Calculations on NiRhBe2 [Fm-3m, no. 225] with DFT-PBEsol yield a ρ_ph(300 K) along the most conductive axis of 3.81 μΩ-cm, an electrical resistivity anisotropy ratio (max/min) of 1.00, a ρ_ph(77 K) from Ziman's resistivity formula of 0.39 μΩ-cm, a phonon-limited temperature coefficient of resistivity α (300 K) of 0.42 % per K, a Drude relaxation time at 300 K of 30.1 fs and a PBEsol plasma energy of 6.53 eV.
With r2SCAN with the coupling to phonons, we obtain for ErB2C2 [P4/mbm] a r2SCAN Sommerfeld coefficient of 2.98 mJ/(mol K²).